Simulation summary

SnSi2Ge3 (space group P3m1) (-1% uniaxial strain along [0001]) was studied in LDA, where its strain energy per atom equals 1.035 meV atom⁻¹ and its uniaxial normal stress (compression negative) equals -1.445 GPa.
Within PET-MAD-S 1.6 (machine-learned potential), Mg3BiH3 (space group Pm-3m, cubic) is found to have a polycrystalline longitudinal sound velocity of 4.723 km/s, a polycrystalline transverse sound velocity of 2.641 km/s and a θD from elastic constants of 313.7 K.
TiTaCo2Si2 (space group Pmn21) was studied in PBEsol, where its volume equals 12.8 Å³/atom.
In2Ga3As5 (space group R3m) was studied in MACE-MPA-0 (machine-learned potential), where its volume equals 26.1 Å³/atom.
Measurements on unstrained TiO2 (rutile, P42/mnm) find a highest zone-centre phonon of 826 cm⁻¹ (B2g, highest Raman-active mode). Within r2SCAN, rutile TiO2 (space group P42/mnm) (-1.5% biaxial strain in the (001) plane) (remark: without LO-TO splitting) is found to have an ω_max(Γ) of 840 1/cm.
MgSn2O4 (space group Imma, orthorhombic) was studied in SevenNet-0 (machine-learned potential), where its ΔEf equals -1.77 eV per atom.
Within r2SCAN, ordered Sn0.5Ge0.5O2 (space group I4_1md, tetragonal) (+3% biaxial strain in the (001) plane) is found to have an average electron effective mass of 0.22 m₀.
Within EAM (force field), CuAl2 (space group P-3m1, trigonal) (remark: doubtful: it relaxed to a cell whose proportions differ from the given one's by over 8%; without LO-TO splitting) is found to have an ω_max(Γ) of 277 1/cm.
Within PBE+D3(BJ), NbPtSe4 (space group P2/m, monoclinic) (on the lattice of VPtSe4) is found to have a DOS near EF (about ±0.2 eV) of 0.631 states/eV per atom.
Within PBE, BaCaZr2O6 (space group P4/mmm) (at 10 GPa) is found to have a relative volume change of -5.642 %.
Within PET-MAD-S 1.6 (machine-learned potential), Cs2SnBr3I3 (space group R3m, rhombohedral) (-1% biaxial strain in the (11-20) plane) is found to have a volume of 40.6 Å³/atom.
Within PBEsol+D3(BJ), wurtzite AlN (+1% uniaxial strain along [0001]) is found to have a hole effective mass (harmonic mean over directions) of 0.647 m₀.
Na2Mg2CS (space group P4mm) was studied in PW91, where its hole effective mass (harmonic mean over directions) equals 0.960 m₀.
VSe (space group P6_3/mmc, hexagonal) (on the lattice of VP) was studied in PBE (remark: doubtful), where its mean carrier speed at the Fermi energy equals 3.767 10⁵ m/s.
rock-salt LaAs (-1.2% biaxial strain in the (001) plane) was studied in r2SCAN, where its strain energy per atom equals 5.085 meV atom⁻¹ and its average in-plane stress (σxx + σyy)/2 (tensile > 0) equals -2.272 GPa.
A 2D sheet of NbWS2Se2 was studied in PBE, where its DOS near EF (about ±0.2 eV) equals 0.611 states/eV per atom.
Within PBE, RuIrCo (space group P3m1, trigonal) (+2% uniaxial strain along [11-20]) is found to have a DOS near EF (about ±0.4 eV) of 1.210 states/eV per atom and a maximum spin magnetic moment on a single atom of 1.399 Bohr magnetons.
Within PBEsol, Zr2N (space group P4_2/mnm, tetragonal) (-4.5% biaxial strain in the (001) plane, other dimensions held) is found to have an average nearest-neighbor distance of 2.140 Å, a shortest N nearest-neighbour distance of 2.140 Å and a maximum first-shell bond length around nitrogen of 2.212 Å.
GaVC2 (space group P3m1) (-2.25% uniaxial strain along [0001]) was studied in MACE-MPA-0+D3(BJ) (machine-learned potential), where its volume equals 11.6 Å³/atom.
Within PBE, a 2D sheet of InTe (+1% biaxial strain in its plane) is found to have a lowest q = 0 optical phonon frequency ν_opt (minus sign if imaginary) of 31.09 1/cm.
Within MACE-MPA-0 (machine-learned potential), Ga4SnO8 (space group C2/m, monoclinic) is found to have a VRH shear modulus G of 62.21 GPa, a Hill Young's modulus EH of 162.0 GPa, a VRH Poisson's ratio of 0.302, a polycrystalline longitudinal sound velocity of 6.272 km/s, a polycrystalline transverse sound velocity of 3.339 km/s and a θD from elastic constants of 484.7 K.
Within PBE, Lu2YN3 (space group Immm, orthorhombic) (remark: doubtful: the gap is so narrow that the bands may be inverted) is found to have an average electron effective mass of 0.16 m₀.
Gd3Si2S8Br (space group C2/c, monoclinic) was studied in PBE+U, where its magnetization M equals 1.50 μB per atom.
InAl2PAs2 (space group I-4m2, tetragonal) (at 2 GPa) was studied in revPBE, where its calculated band gap equals 1.39 eV.
SiGe (space group Pmma) (at 1.5 GPa) was studied in Tersoff (force field), where its volume equals 20.9 Å³/atom.
KAuO (space group P63/mmc) was studied in LDA (remark: doubtful: it includes the strain energy of another functional's geometry), where its ΔEf equals -0.55 eV per atom.
A 2D sheet of LuTaS2Se2 was studied in PBEsol (remark: doubtful), where its work function φ equals 5.77 eV.
NaYF4 (space group R-3m, rhombohedral) was studied in PBEsol, where its bulk modulus equals 54 GPa.
Within PBEsol, MgPbSn (space group Fmmm) is found to have a DOS near EF (about ±0.2 eV) of 0.472 states/eV per atom.
Within SevenNet-l3i5 (machine-learned potential), GaAl3P2Sb2 (space group P-4m2, tetragonal) is found to have an elastic constant C44 of 35.10 GPa, a VRH Poisson's ratio of 0.293, a Vickers hardness HV from an empirical formula of 4.283 GPa, a polycrystalline longitudinal sound velocity of 5.044 km/s, a polycrystalline transverse sound velocity of 2.729 km/s and a θD from elastic constants of 310.7 K.
Within LDA+U, NaCrO2 (space group C2/m, monoclinic) (on the lattice of CuCrO2) is found to have a maximum spin magnetic moment on a single atom of 2.644 Bohr magnetons.
BiSbSeTe2 (space group C2/m, monoclinic) (C2/m order with 67% unlike pairs) was studied in PBE+D3(BJ), where its ρ_calc equals 7.217 g/cm3, its average nearest-neighbor distance equals 2.997 Å, its lattice parameter a equals 19.80 Å, its lattice constant b equals 4.236 Å, its c-axis lattice parameter equals 7.351 Å and its lattice angle β of the conventional cell equals 97.03 deg.